When the gas-phase reaction BF3(SMe2) → BF3 + Me2S is calculated with a collision-limit estimate on CCSD(T)//PBE0-D3(BJ) (remark: not checked against measurements; at the collision or kT/h limit), the log10 of an upper bound on the high-pressure rate constant in s⁻¹ at 200 °C is 13.0.
We ran a collision-limit estimate on r2SCAN-D4//PBE0-D3(BJ) on the gas-phase reaction ZrCl3(O2CH) → ZrCl3 + O2CH (remark: not checked against measurements) and found that its log10 of an upper bound on the high-pressure rate constant in s⁻¹ at 200 °C is -33.4, its log10 of an upper bound on the high-pressure rate constant in s⁻¹ at 300 °C is -24.3 and its log10 of an upper bound on the high-pressure rate constant in s⁻¹ at 400 °C is -17.9.